DFT results

MgZnO₂ [No. 166] / r2SCAN+D3(BJ) (remark: doubtful: it includes the strain energy of another functional's geometry) / total-energy difference E − E_C2 -47.52 meV atom⁻¹